Computed values

## the gas-phase reaction AlH2(CH3) → AlH + CH4
RPBE//PBE0-D3(BJ) results
remark: not checked against measurements
reaction enthalpy at 298 K: 95.3 kJ/mol